Simulation summary

According to HSE06@PBE, the (11-20) surface of wurtzite CdS (P63mc) (6.3 Å film) has a CBM depth below vacuum of 3.90 eV. Experiment gives CdS (P63mc) an electron affinity of 4.5 eV (approximate value).
According to PBE+D3(BJ), the (0001) face of Bi₂O₃ (bismuth trioxide) (No. 167) (9.2 Å thick layer) has a CBM depth below vacuum of 1.87 eV.